First-principles data

Q: What does DFT-r2SCAN give for Mg3Nb2O8 (space group C2/m)?
A: The cell volume per atom is 11.8 Å³ per atom.